## rocksalt MgO, vacancy on the Mg sublattice, charge 0, spin 1, about D4h symmetry, nucleus: Mg with 6 O at 2.04 to 2.14 Å, 2.14 Å from the atom with the most spin, mean of 8 alike
r²SCAN on HSE06 geometries results
remark: HSE06, which gave the structure, may spread the hole too far
quadrupole coupling eQVzz/h of ²⁵Mg: 2.26 MHz
net spin on the atom (in its Voronoi cell): -0.005 electrons

## bixbyite In2O3 (Ia-3), Mg on In's site, charge +1, spin 1, on the In site with 6 O at a mean 2.19 Å, about C1 symmetry, nucleus: Mg with 6 O at 2.06 to 2.20 Å, part of the defect, 2.2 Å from the atom with the most spin
hybrid DFT (HSE06) results
remark: a lower, rearranged state exists
quadrupole coupling eQVzz/h of ²⁵Mg: 5.57 MHz
field-gradient asymmetry η: 0.39
net spin on the atom (in its Voronoi cell): -0.013 electrons
net s spin on the atom (in its PAW sphere): -0.003 electrons
net p spin on the atom (in its PAW sphere): -0.003 electrons
net d spin on the atom (in its PAW sphere): -0.001 electrons

## tetragonal SrTiO3 (I4/mcm), Mg on Ti's site, charge -1, spin 1/2, about C1 symmetry, nucleus: Mg with 6 O at 2.02 to 2.10 Å, part of the defect, 2.1 Å from the atom with the most spin
DD-PBE0 on HSE06 geometries results
remark: this charge is never the stable one; some of the distortion may be the host's own
quadrupole coupling eQVzz/h of ²⁵Mg: 3.19 MHz
net spin on the atom (in its Voronoi cell): 0.003 electrons

## α-Al2O3 (R-3c), Mg on Al's site, charge 0, spin 1/2, about C1 symmetry, nucleus: Mg with 6 O at 1.90 to 2.34 Å, part of the defect, 2.34 Å from the atom with the most spin
DD-PBE0 on HSE06 geometries results
quadrupole coupling eQVzz/h of ²⁵Mg: 8.99 MHz
net spin on the atom (in its Voronoi cell): 0.004 electrons